Simulation summary

| crystal | system | method | remark | vertical level above valence band of 4H-SiC (charge +1 to 0) [eV] | relaxation energy after the vertical transition (charge +1 to 0) [eV] | mass-weighted displacement ΔQ between the charge states (+1/0) [amu^½ Å] |
|---|---|---|---|---|---|---|
| C on Si's site near the interface of nitrided SiO2 on 4H-SiC(11-20) | 0.9 Å into the 4H-SiC from interface 2, at a site bonded to 1 C + 2 N + 1 O | HSE06 | one site in one model; this method missed its lab check; includes rebonding | 1.73 | 1.73 | 3.4 |